Sc3RhAl3Si2 [P-62m, No. 189], (10-10) face, 5.7 Å thick film
functional: PBEsol
density of states within about 0.2 eV of the Fermi level: 0.540 states/eV per atom

VSn2 [P6222, No. 180], (0001) face, 9.7 Å thick film
functional: r2SCAN
net magnetic moment: 0.8 μB/atom

Mg3Hf2 [R-3m, No. 166]
functional: PBEsol
bulk modulus: 60 GPa

CsCl-type VRu, Ni_V, site fraction 1/16
functional: rMS-RPBEl
remark: doubtful: it includes the strain energy of another functional's geometry
substitution energy: -0.3 eV